Relaxed structures from a DFT study of Ga on Zr's site next to a vacancy of O in ZrO2 (P21/c); on the O site with 3 Zr at a mean 2.09 Å

They can include metastable forms, forms that only their symmetry keeps from distorting, and reference structures, such as a clean host or a free molecule. Many lattices were held, and may come from another functional. Learned potentials proposed many of the starting structures, and made any amorphous part.

A supercell with the defect (1 Ga, 95 O and 47 Zr atoms, charge -2, net moment 1 μB), relaxed in HSE06:
143
Lattice="-4.2917 -10.4497 -5.2508 4.2917 -10.4497 5.2508 -11.1685 5.2249 5.2802" pbc="T T T"
Zr -3.419 -10.267 -3.758
O -4.955 -9.107 -2.73
O -4.49 -6.572 -2.491
O -4.52 -11.775 -2.45
O -2.631 -14.784 -1.817
O -2.621 -9.554 -1.846
O -7.781 -9.546 -1.814
O -2.611 -4.317 -1.84
Zr -6.073 -10.662 -1.498
Zr -6.048 -5.44 -1.519
Zr -3.829 -13.284 -1.09
Zr -8.97 -8.056 -1.076
Zr -3.8 -8.067 -1.095
O -2.073 -17.436 -0.8
O -7.267 -12.156 -0.772
O -2.114 -12.168 -0.789
O -12.389 -6.952 -0.78
O -7.246 -6.941 -0.783
O -2.097 -6.941 -0.779
O -0.225 -9.187 -0.152
O -0.32 -19.692 -0.121
O -5.384 -14.404 -0.115
O -0.233 -14.412 -0.125
O -10.528 -9.181 -0.094
O -5.366 -9.173 -0.101
O -10.526 -3.956 -0.109
O -0.24 -3.97 -0.125
O -5.363 -3.947 -0.123
O -10.07 -6.494 0.144
O -4.92 -6.488 0.127
O -4.935 -11.718 0.16
O -3.058 -13.951 0.808
O -8.195 -8.732 0.814
O -3.022 -8.748 0.799
O -13.395 -3.539 0.793
O -8.202 -3.5 0.812
O -3.021 -3.511 0.775
Zr -1.323 -18.075 1.108
Zr -6.513 -12.848 1.118
Zr -1.347 -12.848 1.107
Zr -11.657 -7.625 1.114
Zr -6.482 -7.611 1.112
Zr -1.313 -7.612 1.11
Zr -11.683 -2.401 1.101
Zr -6.496 -2.372 1.113
Zr -1.307 -2.349 1.096
Zr 0.935 -10.285 1.442
Zr -4.247 -15.457 1.54
Zr 0.911 -15.446 1.518
Zr -9.408 -5.003 1.54
Zr -4.236 -4.986 1.52
Zr 0.914 -4.989 1.519
Zr -4.262 0.227 1.534
Zr -9.409 -10.228 1.554
Zr -4.229 -10.227 1.558
O -2.524 -16.553 1.835
O -7.687 -6.114 1.837
O -2.545 -6.129 1.832
O -7.703 -0.879 1.845
O -7.688 -11.343 1.856
O -2.51 -11.343 1.851
O -12.829 -6.119 1.858
O -2.539 -0.877 1.858
O -5.794 -14.319 2.519
O -0.656 -14.332 2.501
O -10.958 -9.093 2.531
O -5.801 -9.105 2.521
O -0.545 -9.125 2.507
O -10.976 -3.882 2.507
O -5.808 -3.877 2.501
O -0.648 -3.867 2.509
O -5.824 1.356 2.545
O -0.166 -11.799 2.74
O -5.355 -6.567 2.742
O -0.236 -6.568 2.737
O -5.335 -17.013 2.766
O -5.355 -11.783 2.784
O -10.509 -11.744 2.789
O -10.504 -6.562 2.77
O -10.521 -1.351 2.772
O -5.375 -1.333 2.765
O -3.473 -14.773 3.436
O -8.626 -9.55 3.437
O -3.447 -9.529 3.424
O -8.649 -4.331 3.439
O -3.474 -4.311 3.405
O -8.662 0.907 3.437
O -8.622 -14.784 3.451
Zr -6.927 -15.896 3.736
Zr -1.698 -10.644 3.748
Zr -12.09 -5.45 3.728
Zr -6.919 -5.448 3.733
Zr -1.77 -5.449 3.725
Zr -6.956 -0.201 3.741
Zr -12.089 -10.69 3.764
Zr -6.933 -10.687 3.761
Zr -12.064 -0.216 3.755
Ga 2.499 -10.239 3.949
Zr -9.896 -13.344 4.151
Zr -4.663 -13.272 4.172
Zr 0.522 -13.264 4.165
Zr -9.818 -8.066 4.173
Zr -4.681 -8.058 4.169
Zr 0.44 -8.088 4.2
Zr -9.833 -2.828 4.166
Zr -4.684 -2.841 4.175
Zr -9.891 2.473 4.156
O -8.144 -12.183 4.471
O -2.95 -12.151 4.471
O 2.185 -12.062 4.512
O -8.127 -6.934 4.47
O -2.972 -6.925 4.468
O -8.126 -1.719 4.468
O -6.242 -9.187 5.145
O -6.257 -3.95 5.119
O -1.213 -9.156 5.204
O -5.802 -6.475 5.336
O -10.938 -11.733 5.414
O -5.81 -11.725 5.403
O -0.628 -11.733 5.391
O -10.958 -6.503 5.38
O -0.635 -6.482 5.38
O -10.93 -1.275 5.401
O -5.795 -1.263 5.399
O -10.811 3.813 5.555
O -3.911 -3.512 6.043
O -9.071 -8.739 6.064
O -3.941 -8.701 6.071
O 1.223 -8.704 6.088
O -9.078 -3.502 6.095
O -9.031 1.679 6.07
Zr -7.354 -7.554 6.419
Zr -2.21 -7.603 6.374
Zr -7.344 -2.384 6.385
Zr -5.131 -10.201 6.806
Zr -5.162 -5.03 6.835
O -8.567 -11.367 7.115
O -8.589 -6.118 7.07
O -3.357 -6.071 7.088
O -8.553 -0.895 7.119
O -6.582 -3.772 7.716
O -6.728 -9.133 7.78
O -6.049 -6.663 7.89
